First-principles data

We ran rev-vdW-DF2 on Rh ad-cluster of 6 atoms on a freestanding MoS2 sheet one layer thick, lacking one in 16 of its top S atoms (most stable structure located, not reacted with the substrate) (remark: the same calculation in r2SCAN+rVV10 missed its lab check; rests on an intact structure that is metastable against reacting with the surface; the program warned about an electronic state) and found that its E_form per atom (vs. bulk metal) is 1.65 eV and its per-atom atomization energy of the supported cluster, to free atoms and the bare surface is 4.46 eV.
When the band of the bend of OH bonded to Si (mixed with the motion of the slab's own bonds; Si-O stretch of OH bonded to Si; the 2nd highest in wavenumber of 3 such; one mode per cell) at the reacting site after the step O-H* + SiMe3Cl → O-SiMe3* + HCl on amorphous SiO2 slab bearing 4.1 OH per square nanometer of surface (slab model with a cell area of 1.5 nm²) is calculated with r2SCAN+rVV10 (remark: such values missed their lab check in r2SCAN+rVV10; one small patch, and a learned potential made the glass; the product may have lower forms), the band position (harmonic approximation) is 1062 cm^-1.
We ran r2SCAN + Boltzmann transport with a constant mean free path on CuZr2Si4 [No. 63] (relaxed using the r2SCAN functional, c the shortest axis and b the longest) (remark: this method missed its lab check; so anisotropic that a polycrystal's value can lie far from the mean) and found that its 1/(e·abs(mean RH)) at 295 K is 0.852 ×10²² cm⁻³ and its μH(295 K) per nm of mean free path is 3.10 cm2/V·s.
When an O atom (neighbours Ga at 1.87 Å (which has 4 O), Ga at 1.94 Å (5 O), In at 2.23 Å (7 O), In at 2.29 Å (6 O)) in In-Ga-O in the amorphous phase (In:Ga at. ratio 1:1) (defect-free, melt-quenched sample 4, broadened by 1 eV, energy scale aligned to the experimental peak of ZnO) is calculated with LAK with a full core hole on r2SCAN geometries (remark: such values missed their lab check; a learned potential made the glass), the oxygen K-edge XAS onset (0.25 Mb cross-section threshold) is 532.84 eV, the normalized first moment of the O K-edge XAS spectrum over 528–548 eV is 538.54 eV, the energy position of peak 1 of 3 in the O K-edge X-ray absorption near-edge structure is 534.4 eV, the E_peak (O K-edge XAS, 2nd of 3 peaks) is 538.1 eV and the O K-edge absorption peak energy (3rd of 3 peaks) is 542.9 eV.
We ran LAK on r2SCAN geometries on an O atom (bonded to 2 In and 1 Zn; 2.97 Å from the defect) at an O vacancy holding one H (charge +1; as H on metal; the missing O was bonded to 2 In and 2 Zn; nearest metals Zn at 1.8 Å, Zn at 1.9 Å, In at 2.0 Å, In at 2.6 Å and In at 3.7 Å) in amorphous In-Ga-Zn-O (In:Ga:Zn = 4:2:3) (remark: such values missed their lab check; a learned potential made the glass) and found that its ¹⁷O quadrupolar coupling constant C_Q is -4.76 MHz.
When the CH3CH(CH3)OH adsorbate on Mo(110) is calculated with optB88-vdW//rev-vdW-DF2 (remark: the same calculation in rev-vdW-DF2 missed its lab check on binding energies), the free energy of adsorption with harmonic vibrational contributions at 200 °C and 10 Pa is 0.18 eV, the free energy of adsorption with harmonic vibrational contributions at 300 °C and 10 Pa is 0.43 eV and the free energy of adsorption with harmonic vibrational contributions at 400 °C and 10 Pa is 0.68 eV.
We ran DFT-PBEsol on hcp-Ru STGB (10-12)[1-210] with Sc solute (one solute per 0.69 nm² of boundary area) (remark: only its sign in r2SCAN was checked against measurements) and found that its Rice-Wang change in work of separation per solute atom, solute left in its as-cleaved position (negative if embrittling) is -0.34 eV.
When dual cation-doped m-ZrO2 (P21/c) with Y on 3.12% and Ga on 3.12% of cation sites and charge-compensating vacancies on 1.56% of O sites (σ = 0, single SQS configuration, Zr30YGaO63) is calculated with DFT-r2SCAN (remark: not checked against measurements), the one third of the trace of the optical dielectric tensor is 4.77.
We ran DFT-r2SCAN on cobalt disilicide (CoSi2) [No. 225] (fluorite phase, relaxed tensile test along [111], constant confining pressure of 4 GPa, σ and ε referenced to the hydrostatically compressed crystal) (remark: the structure may change to another form before the highest stress; past the first instability in r2SCAN) and found that its lowest phonon frequency at 25% tensile strain (small-supercell wavevectors, translational modes excluded, negative if imaginary) is -1.61 THz and its lowest phonon frequency at 30% tensile strain (small-supercell wavevectors, translational modes excluded, negative if imaginary) is -3.15 THz.
When an N atom (in C5H4N; bonded to 2 C, and to Ir of the surface) of reacted pyridine (split into C5H4N (on Ir and O) and H (on Ir)) on Ir(111)-(2×2) with 0.25 ML of O in fcc sites (adsorbate coverage of 0.98 per nm²) is calculated with PBEsol ΔSCF on r2SCAN+rVV10 geometries (remark: not checked against measurements; other products may be lower), the core-level N 1s binding-energy shift (relative to N bonded to 2 C in gaseous pyridine, after adding the adsorbate-free surface's work function) is 0.05 eV.
We ran DFT-HSE06 on V_O with added F near the a-HfO2/a-InGa3Zn2O8 interface (in the amorphous HfO2, 0.1 Å away from interface 2) (remark: one site in one model; shallow levels aren't counted) and found that its charge state stable throughout the band gap of amorphous InGa3Zn2O8 is 1 e.
When the aqueous conversion of [Cu(C2HO4)(H2O)2] (roughly seesaw, singlet, ligand bound by 2 carboxyl O, protonated at carboxyl O) to [Cu(C2HO4)(H2O)2] (T-shaped, singlet, ligand bound by 1 carboxyl O, protonated at carboxyl O) (ligand, in any protonation state: oxalate) is calculated with r2SCAN-D4/SMD//B3LYP-D4 with no outer waters (remark: not checked against measurements), the standard-state Gibbs free energy change (25 °C) is 4.3 kJ mol⁻¹.
When the aqueous cleavage of the Si-O bond of Si(OSi(OH)3)F2-OSi(OH)3 (a cluster model of SiO2) by HF (with 3 extra explicit water molecules and 1 M etchant, via an associative route) is calculated with r2SCAN-D4/SMD//B3LYP-D4 (remark: this method missed its lab check), the ΔG of the reactant complex vs. separated reactants (25 °C) is 1.4 kJ mol⁻¹, the G(TS1) − G(separated reactants) for Si–F bond formation with H transfer at 25 °C is 28.2 kJ mol⁻¹, the free energy of intermediate 1 (adduct) at 25 °C with respect to the separated reactants is 4.5 kJ mol⁻¹, the second-intermediate free energy referenced to the free reactants (adduct, 25 °C) is 17.5 kJ mol⁻¹, the Gibbs free energy of TS3 (Si-O bond cleavage) relative to the separated reactants at 25 °C is 25.1 kJ mol⁻¹ and the Gibbs energy ΔG of the post-reactive complex relative to the reactants at infinite separation (25 °C) is 14.4 kJ mol⁻¹.
We ran transition-state theory on ωB97M(2)//PBE0-D3(BJ) on the gas-phase reaction SiH3(NiPr2) + H2O → SiH2(NiPr2)(OH) + H2 (remark: not checked against measurements; the barrier from the reactants' complex may be much higher) and found that its log10(k′/s⁻¹), with k′ the pseudo-first-order rate constant at 100 Pa co-reactant and 200 °C is -13.8, its log10(k′/s⁻¹), with k′ the pseudo-first-order rate constant at 100 Pa co-reactant and 300 °C is -11.1 and its log10(k′/s⁻¹), with k′ the pseudo-first-order rate constant at 100 Pa co-reactant and 400 °C is -9.2.
We ran r2SCAN+rVV10 with HSE06 band edges on the Ta_Cd defect in wurtzite cadmium selenide [No. 186] (remark: a further charge may be stable) and found that its most positive stable charge is 3 e and its lowest stable net charge is 0.00 e.
When a vacuum-separated Hf0.5Zr0.5O2 (110) slab containing 6 cation planes and constructed from the tetragonal structure (space group P42/nmc) (indices based on a 3.6 × 3.6 × 5.2 Å unit cell, layered Hf/Zr ordering, 1 adsorbed HF per face, 26 Å² surface cell) is calculated with PBEsol on r2SCAN+rVV10 geometries (remark: not checked against measurements; it may have no barrier to the lower form; only metastable), the surface energy (mean of both faces, relative to the crystal and free HF at 0 K) is 0.48 J/m², the relative energy (references: bulk monoclinic P21/c and free HF, 0 K) is 236.5 meV per cation and the adsorption energy per HF relative to the bare film (negative if favorable) is -2.270 eV.
When [100](001) slip in zirconium disilicide (ZrSi2) [No. 63] (interplanar spacing at the slip plane 1.83 Å, lattice parameters c < a < b) is calculated with DFT-r2SCAN, the slip vector magnitude is 3.688 Å.
We ran r2SCAN+rVV10 on pseudomorphic Co/Ni(111) (2 ML film) (remark: the program warned about an electronic state) and found that its vacuum level relative to the Fermi level is 5.15 eV, its shortest bond from the contact layer to a substrate Ni atom is 2.47 Å, its Bader atomic charge averaged over the first layer is 0.07 e, its absolute value of the Hirshfeld-projected spin moment per atom, top layer is 1.79 Bohr magnetons and its Ed − EF of the surface layer is -1.74 eV.
We ran DFT-PBEsol on h-BN-like AlN with 27.1% Sc substitution on the cation sublattice, layers constrained to be planar (wz (0001) in-plane lattice, ε∥ = 0%, 1 SQS, Al35Sc13N48) (remark: not checked against measurements) and found that its energy relative to the wurtzite film is 231.1 meV per formula unit.
When the initial uptake of RuO4 after the inhibitor acetic acid (100 Pa; a full layer wherever it stays) on uncovered Cu(111) compared with a SiOCH surrogate, methylated amorphous SiO2 carrying 2.8 Si-bound CH3 and 1.4 OH per nm² (precursor supplied at 10 Pa) is calculated with transition-state theory on rev-vdW-DF2//r2SCAN+rVV10 (no better than guessing on published processes) (remark: this method missed its lab check on sticking probabilities; first steps on ideal surfaces, not a film's selectivity; one patch of a glass that a learned potential made; the limits are for a further step that takes 1 s or no time; the slab may have a lower form; this approach missed its lab check on selectivity; uptake on Cu(111) is rough; uptake on SiOCH may be too low), the lower limit of log10 of the uptake-rate ratio Cu(111)/SiOCH at 150 °C is 4.4, the lower limit of log10 of the uptake-rate ratio Cu(111)/SiOCH at 250 °C is 1.8, the lower limit of log10 of the uptake-rate ratio Cu(111)/SiOCH at 350 °C is 10.0, the upper limit of the common logarithm of the uptake rate on Cu(111) divided by that on SiOCH, 150 °C is 12.6, the upper limit of the common logarithm of the uptake rate on Cu(111) divided by that on SiOCH, 250 °C is 11.1 and the upper limit of the common logarithm of the uptake rate on Cu(111) divided by that on SiOCH, 350 °C is 12.8.
When an O atom (neighbours In at 2.12 Å (which has 5 O), In at 2.15 Å (5 O), In at 2.17 Å (5 O), In at 2.20 Å (5 O)) in amorphous In-Ga-Zn-O (In:Ga:Zn = 4:1:1) (defect-free, melt-quenched sample 1, broadened by 1 eV, energy scale aligned to the experimental peak of ZnO) is calculated with r2SCAN with a full core hole (remark: such values missed their lab check; a learned potential made the glass), the oxygen K-edge XAS onset (0.25 Mb cross-section threshold) is 531.80 eV, the normalized first moment of the O K-edge XAS spectrum over 528–548 eV is 538.52 eV, the energy position of peak 1 of 3 in the O K-edge X-ray absorption near-edge structure is 533.5 eV, the E_peak (O K-edge XAS, 2nd of 3 peaks) is 539.8 eV and the O K-edge absorption peak energy (3rd of 3 peaks) is 547.0 eV.
We ran r2SCAN + T-matrix and Boltzmann transport on the P_O defect in cassiterite (tin dioxide) (charge state +5, off-site P (interstitial–vacancy-like), free-carrier scattering neglected, defect concentration 1×10²⁰ cm⁻³, directionally averaged) (remark: this method missed its lab check on dopants that give free carriers; the defect's scattering is probably a little low; its structure depends on the supercell's size) and found that its κL reduction at 300 K is 61 % and its additional thermal resistivity at 300 K is 33 m K/kW.
When gold (Au) [No. 225] (tensile axis ∥ [111], all other σij = 0) is calculated with DFT-r2SCAN, the lowest phonon frequency at 5% tensile strain (small-supercell wavevectors, translational modes excluded, negative if imaginary) is 1.03 THz.
When the gas-phase reaction Al(CH3O)I2 → AlI2 + CH3O is calculated with ωB97M-V//PBE0-D3(BJ) (remark: not checked against measurements), the ΔH_298K of reaction is 453.9 kJ mol⁻¹.